| Crystal | Space group | System | Method | G [GPa] | E [GPa] |
|---|---|---|---|---|---|
| Hf14Sn | R-3 | - | DFT (r2SCAN) | 46 | 122 |
| HfGeF8 | C2/c | - | r²SCAN+rVV10 | 45.7 | 116 |
| Y4Cu5Ge3 | P-6m2 | - | DFT (r2SCAN) | 46 | 119 |
| MgPd2Cd | P4/mmm | - | DFT (r2SCAN) | 45 | 120 |
| Li7Pt2As3 | Imm2 | - | DFT (r2SCAN) | 28 | 73 |
| Ni3Sn-type ZrNi3 | - | - | DFT-PBE | 71 | 186 |
| L12 TaIr3 | Pm-3m | - | DFT-PBE | 212.4 | 523 |
| HfNi3Au2 | Cmc2_1 | - | DFT (r2SCAN) | 71 | 190 |
| Zr2ZnGa7 | P4mm | spin-paired calculation | DFT-PBE | 35 | 93 |
| UBN | Cmcm | spin-paired calculation | DFT (r2SCAN) | 155 | 383 |
| TlSbSe2 | P2_1/m | - | r²SCAN+rVV10 | 15 | 39 |
| Ti4VS5 | P-6m2 | no spin | DFT (r2SCAN) | 113 | 272 |
| La3Ru2N6 | I4/mmm | - | DFT (r2SCAN) | 95.4 | 246 |
| AlBP2O8 | C2 | - | DFT (r2SCAN) | 47.4 | 96 |
| Sc3Zr3C2S4 | R3m | - | DFT (r2SCAN) | 97 | 235 |
| TaIrB2 | Pnma | - | DFT-PBE | 149.8 | 384 |
| stannite Cu2MnSnSe4 | I-42m | - | DFT (r2SCAN) | 21 | 57 |
| V2OsIr2Zn | P-4m2 | - | DFT (r2SCAN) | 92 | 249 |
| LaAuSn | F-43m | - | DFT (r2SCAN) | 30 | 80 |
| TiRe3B2 | Fmm2 | - | DFT (r2SCAN) | 150 | 392 |
| Na3Fe2N4 | P-1 | - | DFT (r2SCAN) | 32 | 82 |
| PtBeSi | F-43m | - | DFT (r2SCAN) | 7 | 20 |
| BaNiP | P63/mmc | - | DFT (r2SCAN) | 36 | 92 |
| CaSi2CN2 | P21 | - | DFT (r2SCAN) | 117 | 291 |
| cadmium disulfate | P-1 | - | DFT (r2SCAN) | 12.9 | 32 |
| TbRuGe | Pnma | - | DFT-PBE | 46.7 | 124 |
| Ni4CuAl3 | R-3m | - | DFT (r2SCAN) | 54 | 146 |
| LaOSe | Cmce | - | r²SCAN+rVV10 | 43 | 112 |
| elpasolite K2NaRhF6 | - | - | DFT-PBE | 21.7 | 55 |
| VMoC2 | R-3m | - | DFT-PBE | 195 | 487 |
| brownmillerite-type dicalcium aluminate | - | - | DFT (r2SCAN) | 85 | 217 |
| Ba2GdRuO6 | Fm-3m | - | DFT (r2SCAN) | 74 | 190 |